MgCuAg2 in Fm-3m by r2SCAN => density of states at the Fermi level 0.29 per eV per atom
Sc5RuIn2 in Pbam by r2SCAN => density of states at the Fermi level 0.66 per eV per atom
Ca2Pt6AlB in R-3m by r2SCAN => density of states at the Fermi level 0.38 per eV per atom
Mg6Al7 in R-3m by r2SCAN => density of states at the Fermi level 0.37 per eV per atom
Hf5Zr5Sn6 in Amm2 by r2SCAN => density of states at the Fermi level 0.48 per eV per atom
AuAsSe in P1 by r2SCAN => density of states at the Fermi level 0.22 per eV per atom
Y6Zn2S in P21/c by r2SCAN => density of states at the Fermi level 0.50 per eV per atom
La3YPt4 in P-1 by r2SCAN => density of states at the Fermi level 0.68 per eV per atom
Pt12Ga3Si in P4/mmm by r2SCAN => density of states at the Fermi level 0.53 per eV per atom
V5CrMn4 in P4/mmm by r2SCAN => density of states at the Fermi level 0.43 per eV per atom
CaYS2 in P63/mmc by r2SCAN => density of states at the Fermi level 0.34 per eV per atom
PrScSi in I4/mmm by r2SCAN => density of states at the Fermi level 0.51 per eV per atom
Rh2AsTe in P4mm by r2SCAN+rVV10 => density of states at the Fermi level 0.32 per eV per atom
MoPd7 in I4/mmm by r2SCAN => density of states at the Fermi level 0.78 per eV per atom
Mg3Ru2 in P4132 by r2SCAN => density of states at the Fermi level 0.36 per eV per atom
BaLaAl2Ge in Cmcm by r2SCAN => density of states at the Fermi level 0.38 per eV per atom
Y3Ni2Rh2Si4 in Immm by r2SCAN => density of states at the Fermi level 0.42 per eV per atom
antiperovskite Ce3InC by r2SCAN => density of states at the Fermi level 0.96 per eV per atom
Hf2NbSe6 in C2/m by r2SCAN+rVV10 => density of states at the Fermi level 0.35 per eV per atom
Ca2Zn5Si3 in P4mm by r2SCAN => density of states at the Fermi level 0.21 per eV per atom
EuCoOS in P63mc by r2SCAN => density of states at the Fermi level 0.37 per eV per atom
MnPt3Ge in P-1 by r2SCAN => density of states at the Fermi level 0.28 per eV per atom
V3Ru3Rh2 in Pmmm by r2SCAN => density of states at the Fermi level 0.92 per eV per atom
YZrCo4 in F-43m by r2SCAN => density of states at the Fermi level 0.65 per eV per atom
Ti6Ir5Zn in C2/m by r2SCAN => density of states at the Fermi level 0.42 per eV per atom
CaFe2Al9 in P6/mmm by r2SCAN => density of states at the Fermi level 0.13 per eV per atom
TaRu3 in Pm-3m by r2SCAN => density of states at the Fermi level 1.02 per eV per atom
ScMn5Al7 in Imm2 by r2SCAN => density of states at the Fermi level 0.52 per eV per atom
Au8Al2Sn in C2/m by r2SCAN => density of states at the Fermi level 0.25 per eV per atom
Au6GaSn in R-3 by r2SCAN => density of states at the Fermi level 0.22 per eV per atom
La5Ni2Sb in I4/mcm by r2SCAN => density of states at the Fermi level 0.89 per eV per atom
EuYbSn in P63/mmc by r2SCAN => density of states at the Fermi level 0.98 per eV per atom